DFT results

CoSi2 [Fm-3m], randomly placed Co atoms on Si sites, 5.8 per 100 lattice sites, or 9% of the Si sites, begun with parallel moments by GGA-PBEsol → typical distance from Co to the nearest Co 2.29 Å, typical distance from Co to the nearest Si 2.28 Å, typical distance from Si to the nearest Si 2.64 Å